First-principles data

Within DFT (r2SCAN), IrGe4 (Ccce, No. 68) is found to have an Ir 5d partial density of states at the Fermi level per eV per Ir atom of 0.17, a Ge 4s partial density of states at the Fermi level per eV per Ge atom of 0.034 and a Ge 4p partial density of states at the Fermi level per eV per Ge atom of 0.19.
Within DFT (r2SCAN), CaRh2Ge2 (I4/mmm, No. 139) is found to have a reflection dip wavelength λ_dip of 440 nm and a reflectivity at the bottom of the spectral dip of 40 %.
Within r²SCAN+U+rVV10, CaMnBr4 (C2/m, No. 12) is found to have a shortest Mn–Br bond length of 2.70 Å and a shortest Ca–Br bond length of 2.86 Å.
Within r²SCAN+rVV10, Tl3Pu2ZrTe6 (C2/m, No. 12) is found to have a calculated energy band gap of 0.06 eV.
Within DFT (r2SCAN), PtInSn (F-43m) is found to have an average volume of platinum atoms by Bader partitioning of 25.2 Å³, an average volume of indium atoms by Bader partitioning of 19.3 Å³ and an average volume of tin atoms by Bader partitioning of 21.9 Å³.
Rb6MnP4 (P63mc) was studied in r²SCAN+rVV10, where its saturation magnetization equals 0.031 T and its P(EF) equals 100 %.
Within DFT (r2SCAN), Ca7IrN6 (Ibam) is found to have an average volume of calcium atoms by Bader partitioning of 13.4 Å³, an average volume of iridium atoms by Bader partitioning of 20.5 Å³ and an average volume of nitrogen atoms by Bader partitioning of 18.4 Å³.
Within r²SCAN+rVV10, FeS (Cmme, No. 67) is found to have an electron effective mass along a of 1.1 m0, an electron effective mass along [001] of 1.8 m0 and a me* along b of 2.2 m0.
Sr2Co2CP2 (C2/m, No. 12) was studied in DFT (r2SCAN), where its shortest Co–C bond length equals 1.74 Å, its shortest Co–P bond length equals 2.25 Å and its shortest Sr–C bond length equals 2.75 Å.
Within DFT (r2SCAN), La2Pd2SiAs (P-6m2, No. 187) is found to have an unscreened plasma energy of the conduction electrons of 3.11 eV, a minimum unscreened plasma energy over polarizations of 0.98 eV, a lowest plasmon excitation energy of 13.31 eV, a plasmonic quality factor −ε1/ε2 at 633 nm of 0.05, a solar energy absorption of an opaque layer of 51 % and a luminous transmittance T_lum for a 10 nm thin film of 46 %.
Within DFT (r2SCAN), Ca4PdAu3 (Pmm2, No. 25) is found to have a Vzz at the Pd nucleus of -4.45 ×10²¹ V/m², an electric field gradient asymmetry η at the palladium nucleus of 0.63, a size of the Pd NMR quadrupolar coupling CQ of 71.0 MHz and a highest NQR transition frequency for Pd of 20.0 MHz.
Within r²SCAN shifted to the HSE06 gap, K6AgF12 (R-3) is found to have a calculated blueshift of the absorption onset from the bandgap of 0.06 eV, a direct absorption onset at α = 10 μm⁻¹ of 4.85 eV, an α_direct at λ = 589 nm of 0.00 per μm and an ideal solar cell efficiency for a 0.5 μm thick absorber with direct absorption only of 5.3 %.